Simulation summary

| Crystal | System | Functional | Remark | Bond strength (BDE, 0 K) [eV] |
|---|---|---|---|---|
| reaction CF3CH2OH(g) → CF3CH2(g) + OH(g) | parent molecule: 2,2,2-trifluoroethanol | ωB97M-V//ωB97X-D3(BJ) | not checked against measurements | 4.03 |
| reaction HOCH2CH2OH(g) → CH2CH2OH(g) + OH(g) | parent molecule: ethylene glycol | CCSD(T)//ωB97X-D3(BJ) | not checked against measurements | 4.04 |
| gas-phase bond fission of LaCl2I yielding LaCl2 + I | - | CCSD(T)//ωB97X-D3(BJ) | not checked against measurements; includes a large, rough spin-orbit shift | 3.81 |
| gas-phase bond fission of HfCl2Br2 yielding HfClBr2 + Cl | - | r2SCAN-D4//ωB97X-D3(BJ) | not checked against measurements | 5.24 |
| gas-phase bond fission of CrOCl3 yielding CrOCl2 + Cl | - | B2GP-PLYP-D3(BJ)//ωB97X-D3(BJ) | not checked against measurements; spin-contaminated | 1.88 |
| gas-phase bond fission of NbOBr3 yielding NbBr3 + O | - | B2GP-PLYP-D3(BJ)//ωB97X-D3(BJ) | not checked against measurements | 7.78 |
| the gas-phase dissociation FeH2(CO) → FeH(CO) + H | - | ωB97M-V//ωB97X-D3(BJ) | not checked against measurements; a ground state's spin is unsure | 1.96 |
| gas-phase bond fission of POBr3 yielding POBr2 + Br | - | ωB97M-V//ωB97X-D3(BJ) | not checked against measurements | 2.76 |
| reaction SnH3(NCO)(g) → SnH3(g) + NCO(g) | - | CCSD(T)//ωB97X-D3(BJ) | not checked against measurements | 3.94 |
| the gas-phase dissociation TaCl5 → TaCl4 + Cl | - | CCSD(T)//ωB97X-D3(BJ) | not checked against measurements | 3.60 |
| gas-phase bond fission of SiH(OSiH3) yielding Si(OSiH3) + H | - | r2SCAN-D4//ωB97X-D3(BJ) | not checked against measurements | 3.00 |
| gas-phase dissociation ZnH(SiMe3) → ZnH + SiMe3 | - | ωB97M-V//ωB97X-D3(BJ) | not checked against measurements | 2.93 |